At the HSE06 on r2SCAN+rVV10 geometries level, a free-standing (001) film of 6 cation layers cut from monoclinic (P21/c) Hf0.5Zr0.5O2 (Hf and Zr in alternate planes, 1×2 cell, bare) (remark: not checked against measurements; the k-mesh can miss a band edge) shows an ionisation energy (mean of both faces) of 8.68 eV, an electron affinity (mean of both faces) of 3.16 eV and a computed band gap (counting any surface states) of 5.52 eV. According to rev-vdW-DF2, an atomic I overlayer on the mixed Sc/Si termination of ScSi(010) (axis convention c < a < b) (surface cell area 1.16 nm²) (remark: not checked against measurements; at best metastable in rev-vdW-DF2; a forced packing, past saturation; the program warned about an electronic state) has a mean formation energy per adsorbate (7.7 per nm², against I2(g)) of -1.84 eV. At the r2SCAN+rVV10 level, a free-standing (110) film of 6 cation layers cut from tetragonal (P42/nmc) ZrO2 (indexed on a 3.6 × 3.6 × 5.2 Å cell, bare) (remark: not checked against measurements; it may have no barrier to the lower form; only metastable) shows an effective coordination number in cation layer 1 (counted from the surface, mean of both faces) of 4.9, an effective coordination number in cation layer 2 (counted from the surface, mean of both faces) of 6.3 and an effective coordination number in cation layer 3 (counted from the surface, mean of both faces) of 6.5. According to scalar-relativistic MP2, an isolated system of one neutral scandium atom and one neutral silver atom (ΔE = E_pair − ΣE_atom, lowest electronic state identified) (remark: not checked against measurements) has an interaction energy (1.3 Å apart) of 33.64 eV, an interaction energy (1.4 Å apart) of 22.01 eV, an interaction energy (1.5 Å apart) of 13.98 eV, an interaction energy (1.6 Å apart) of 9.038 eV, an interaction energy (1.8 Å apart) of 3.287 eV and an interaction energy (2 Å apart) of 0.549 eV. According to r2SCAN+rVV10 with HSE06 band edges, N at the S position (N_{S}) in wurtzite CdS in P6_3mc, hexagonal (remark: such peaks were too low in GaN; this method missed its lab check on levels) has an emission peak if radiative (electron capture at charge 0) of 1.40 eV. At the r2SCAN + Boltzmann transport with a constant mean free path level, Ru3Y2Ge5 in Ibam, orthorhombic (after r2SCAN structural relaxation, unit cell with c < a < b) (remark: this method missed its lab check; the mean Hall coefficient's sign depends on the scattering that is assumed; the bands' parts of the mean Hall coefficient nearly cancel, so unequal scattering could change even its sign; so anisotropic that a polycrystal's value can lie far from the mean) shows an ordinary weak-field Hall coefficient at 295 K (negative if electron-like) (field along a) of -19.2 ×10⁻¹⁰ m³/C, an ordinary weak-field Hall coefficient at 295 K (negative if electron-like) (field along b) of 9.04 ×10⁻¹⁰ m³/C, an ordinary weak-field Hall coefficient at 295 K (negative if electron-like) (field along c) of 8.27 ×10⁻¹⁰ m³/C and an ordinary weak-field Hall coefficient at 295 K (negative if electron-like) (averaged over directions) of -0.626 ×10⁻¹⁰ m³/C. According to r2SCAN with HSE06 band edges, the Cl interstitial (Cl_{i}) in 4H-SiC in P6_3mc, hexagonal (growth conditions chosen to minimise the dopant's formation energy, Cl chemical potential -1.65 eV referenced to the element) (remark: a lower state may be missing; not checked against measurements) has a formation energy with Fermi level at valence band top (charge +1) of 8.32 eV, a formation energy with Fermi level at valence band top (charge 0) of 11.12 eV, a formation energy with Fermi level at valence band top (charge -1) of 14.10 eV and a formation energy with Fermi level in mid gap of 9.89 eV. According to DFT (r2SCAN), L12 Cu3Pd in Pm-3m, cubic (relaxed using the r2SCAN functional) has a mean Fermi velocity of 8.49 ×10⁵ m/s. At the r2SCAN-D4//ωB97X-D3(BJ) level, gaseous n-C6H14 (name: hexane) shows an adiabatic ionization energy of 9.35 eV. According to hybrid DFT (HSE06), the H adatom on free-standing monolayer GeS (puckered) (remark: not checked against measurements) has a binding energy of the free neutral atom to the sheet (positive if bound) of 1.04 eV. According to harmonic transition-state theory on r2SCAN+rVV10//rev-vdW-DF2, the reaction RuF5* + Si* → RuF4* + SiF* on Ru/Si-terminated CsCl-type RuSi(110) (remark: the same calculation in rev-vdW-DF2 missed its lab check on barriers; the barrier may be too low, as DFT didn't follow the whole path) has a log10 of the forward rate constant in s⁻¹ (200 °C, per site at unit coverages) of 1.0, a log10 of the forward rate constant in s⁻¹ (300 °C, per site at unit coverages) of 2.6, a log10 of the forward rate constant in s⁻¹ (400 °C, per site at unit coverages) of 3.6 and a log10 of the backward rate constant in s⁻¹ (300 °C, per site at unit coverages) of -6.8. At the r2SCAN+rVV10 level, the reaction Si-N + HF → Si-F + H-N of one molecule with one Si-N bond in Si2N2O in the amorphous state (attack at the Si of one SiN3O1 unit, 1.63 Å bond picked for low saddle-point energy, leaving N shared by 2 Si with a bridging angle of 126°) (remark: this method missed its lab check on reaction energies; a learned potential made the glass; the molecule splits at another bond first; the attacked bond doesn't fully break) shows a free energy of reaction (each gas at 1 bar, 25 °C) of -0.35 eV, a free energy of reaction (each gas at 1 bar, 400 °C) of 0.24 eV and a free energy of reaction (each gas at 1 bar, 900 °C) of 1.01 eV. According to r2SCAN+rVV10//rev-vdW-DF2, ring-C6 adsorbed on Al/Co-terminated CoAl(110) (ring-C6: a ring of bare carbon atoms) (remark: the same calculation in rev-vdW-DF2 missed its lab check; the slab's lower magnetic state isn't used) has a formation energy (against CH4(g) and H2(g)) of 12.38 eV. At the HISS level, the Sb–Cl complex (Sb_{Si}–Cl_{i}) in diamond cubic Si in Fd-3m, cubic (overall spin moment 0 μB when the defect charge is +2, 1 μB when it is +1) (remark: one charge is never the lowest (negative U); the pair isn't bound at some charges; such values missed their lab check) shows a relaxation energy (charge +2, from the geometry of charge +1) of 0.38 eV, a Huang Rhys factor (charge +2, from the geometry of charge +1) of 14, an effective phonon energy (charge +2, along the +2/+1 configuration coordinate) of 28 meV, an effective phonon energy (charge +1, along the +2/+1 configuration coordinate) of 18 meV and an emission width at 0 K (hole capture at charge +1) of 0.23 eV. At the rev-vdW-DF2 level, gaseous Mg(C5Me5)2 (from the crystal with space group P21/c, 6 formula units per primitive cell) shows a dipole moment of 0.00 D and a mean Mg-C bond length of 2.306 Å. According to optB88-vdW//rev-vdW-DF2, atomic Si adsorbed on Si-terminated HfSi(210) (axes b < c < a) (remark: the same calculation in rev-vdW-DF2 missed its lab check) has a formation energy (against SiH4(g) and H2(g)) of 0.05 eV. According to PBE0-D3(BJ)//ωB97X-D3(BJ), the dissociative (e,2e) reaction of gas-phase AlFBr leading to neutral AlF and the Br⁺ ion (remark: not checked against measurements) has a thermochemical threshold energy at 0 K of 14.11 eV. At the r2SCAN+rVV10 level, the reaction Ge2H6(g) → GeH3* + GeH3* (dissociative adsorption; the two halves go to facing atoms of two dimer rows) at whichever two nearby dimer atoms give the lowest path (bare Ge and bare Ge) on clean strained Ge(001)-(2×1), ε∥ = −3.0% (2.41 nm² surface cell) shows a length of the new Ge-Ge bond in the product (shorter of two) of 2.42 Å and a length of the new Ge-Ge bond in the product (longer of two) of 2.42 Å. At the r2SCAN+rVV10//rev-vdW-DF2 level, crystalline Si2I6 (molecular crystal, space group R-3, Z = 1 in the primitive cell) (remark: the same calculation in rev-vdW-DF2 missed its lab check on differences between like compounds) shows a static sublimation energy (no vibrations) of 105.9 kJ/mol and a sublimation enthalpy at 298 K of 101.0 kJ/mol. According to ωB97M-V//ωB97X-D3(BJ), the gas-phase dissociation IF7 → IF6 + F (remark: not checked against measurements; unsure, as CCSD(T) disagrees) has a bond dissociation energy at 0 K of 1.50 eV. At the HSE06-D3(BJ)//r2SCAN+rVV10 level, the ligand transfer F* + In(CH3)3 → CH3* + InF(CH3)2, which hands CH3 to a top Si atom (originally bonded to 3 O and 1 F) on α-cristobalite SiO2(101) with an F coverage of 4.9 nm⁻² (1.63 nm² surface cell) (remark: not checked against measurements) shows an adsorption energy before reaction (negative if bound) of -0.49 eV, a reaction energy (from the separated reactants to the separated products) of 0.05 eV, a reaction energy (from the separated reactants to the adsorbed products, before desorption) of -0.69 eV and a desorption energy of the gaseous product of 0.74 eV. At the PBE0-D3(BJ) level, the gas-phase reaction LaPhCl2 → LaCl2 + Ph (remark: not checked against measurements) shows a bond dissociation enthalpy at 298 K of 321.0 kJ/mol and a reaction entropy at 298 K and 1 bar of 164 J/(mol K). At the DD-RSH-CAM level, Zr on Ge's site in alpha-quartz GeO2 in P3121 (remark: a charge may not be stable) shows a zero phonon line (electron capture at charge +1) of 6.37 eV, a relaxation energy (electron capture at charge +1) of 2.60 eV, a mean phonon energy (electron capture at charge +1) of 45 meV, a lower bound on the Huang Rhys factor (electron capture at charge +1) of 58.1, a classical barrier to nonradiative capture (electron capture at charge +1) of 1.37 eV and an emission peak if radiative (electron capture at charge +1) of 3.77 eV. According to DFT-PBEsol, o-HfO2 (Pca2₁, polar) ((111)-oriented film under -1% epitaxial (biaxial) strain, coherent polarization switching through the tetragonal phase) (remark: the same calculation in r2SCAN+rVV10 missed its lab check; real films switch at far lower fields) has an intrinsic coercive field from the path's steepest slope (forward) of 17.4 MV/cm and an intrinsic coercive field from the path's steepest slope (backward) of 17.6 MV/cm. According to DFT (r2SCAN), P on Ga's site in zinc-blende GaP in F-43m (in its lowest form at each charge) (remark: not checked against measurements) has a transition level above valence band (+1/0) of 1.00 eV, a pressure coefficient of the transition level's height above the valence band (+1/0) of -9 meV/GPa and a pressure coefficient of the transition level's depth below the conduction band (+1/0) of -10 meV/GPa. According to ωB97X-D3(BJ), the gas-phase reaction CoCp(CO) + SiF(OH)(OSiH3)2 → CoH(OSiF(OSiH3)2)Cp(CO) (second reactant: a molecular model of a silanol beside a fluoride; surface modeled: silica) has a Hirshfeld charge on the Co in the first reactant of 0.15 e, a H-O distance (reacting bond in the second reactant) of 0.96 Å and a H-O Mayer bond order (reacting bond in the second reactant) of 0.93. According to PBE0-D3(BJ), the gas-phase reaction AlMe2(NHEt) → AlMe2 + NHEt has a Al-N distance to the leaving ligand in the reactant of 1.776 Å, a total Wiberg-Mayer bond order to the leaving ligand of 0.96, a relaxed force constant of the bond that breaks of 376 N/m, a Bader charge on the leaving ligand in the reactant of -0.81 e and an electronic dissociation energy to unrelaxed fragments of 427 kJ/mol. At the r2SCAN ΔSCF level, an O atom (of a hydroxyl; neighbours Ga at 1.89 Å (which has 4 O), In at 2.22 Å (6 O); H at 0.966 Å; 0.97 Å from the defect) at interstitial H (charge +1; as a hydroxyl; nearest metals Ga at 2.5 Å, In at 2.7 Å, In at 3.0 Å, In at 3.3 Å and Zn at 3.5 Å) in amorphous InGaZnO_x (In/Ga/Zn molar ratio 2/1/1) (remark: a learned potential made the glass; without the cell's charged background, about 0.2 eV higher per unit of positive charge) shows a core-level O 1s binding-energy shift (relative to its element's mean in the defect-free film) of 2.35 eV. At the RPBE level, the (110) twin boundary in MnP-type NiSi with interstitial B (solute coverage of one atom per 0.68 nm²) (remark: not checked against measurements; the fracture surfaces are metastable) shows a Rice-Wang change in the work of separation per solute atom (negative if embrittling) (solute at its most stable site on either fracture surface) of -1.32 eV. According to B2GP-PLYP-D3(BJ)//ωB97X-D3(BJ), the Cl⁻ + RuCl(CO)4⁺ ion-pair channel of gas-phase RuCl2(CO)4 under electron impact (remark: not checked against measurements) has a thermochemical threshold energy at 0 K of 7.22 eV. According to ωB97M-V//ωB97X-D3(BJ), the gas-phase ion-pair formation e⁻ + SiMe3(NC4H8) → SiMe3⁻ + NC4H8⁺ (rearranged) + e⁻ (ligand: pyrrolidino) (remark: not checked against measurements) has a thermochemical threshold energy at 0 K of 8.39 eV. At the transition-state theory on r2SCAN+rVV10 level, the reaction Mo(CO)6 → Mo(CO)5* + CO at a full inhibitor layer of hexafluoroacetylacetone (enol) (bound by Hhfac + OH* → C5HO2F6* + H2O; 2.7 per nm²), less one molecule per cell, on amorphous Al2O3 with 7.2 OH per 100 Å² of surface (in-plane cell area 1.11 nm², pressure of the gas 10 Pa) (remark: not checked against measurements; an unconfirmed saddle; one patch of a glass that a learned potential made; the slab has a lower form; with estimated vibrations) shows a log10 of the prefactor of the reaction from the adsorbed state in s⁻¹ (250 °C) of 12.3 and a log10 of the rate constant of the reaction from the adsorbed state in s⁻¹ (250 °C) of -6.9.